Simulation summary

At the PBEsol level, wurtzite GaN alloyed with Sc at 45.8% of the cation sites (fully relaxed, single Ga26Sc22N48 SQS) shows a unit-cell edge length a of 3.351 Å and a c lattice parameter of 5.158 Å.
According to ωB97M-V//ωB97X-D3(BJ), TaCl3(NH2)⁻ formation by electron attachment to gas-phase TaCl4(NH2) with loss of a neutral chlorine atom (remark: not checked against measurements; spin-contaminated) has a thermochemical reaction threshold ΔE(0 K) of 2.40 eV.
At the ωB97M-V//ωB97X-D3(BJ) level, gaseous Co(acac)2⁺ (cation of: bis(acetylacetonato)cobalt) shows a ground-state multiplicity of 5.
According to r²SCAN with a full core hole, an O atom (of a hydroxyl; neighbours Ga at 1.91 Å (which has 4 O), Zn at 2.08 Å (5 O), In at 2.57 Å (6 O); H at 0.997 Å; 1.0 Å from the defect) at interstitial H (charge +1; as a hydroxyl; nearest metals Ga at 2.3 Å, Ga at 2.5 Å, Zn at 2.7 Å, Ga at 3.3 Å and In at 3.3 Å) in amorphous In-Ga-Zn oxide (In:Ga:Zn = 2:1:2) (remark: such values missed their lab check; a learned potential made the glass; includes a lasting rearrangement of the glass) has a defect-induced shift of the same atom's O K-edge onset of 1.27 eV and an O K-edge NEXAFS centroid shift referenced to the same atom without the defect of 0.96 eV.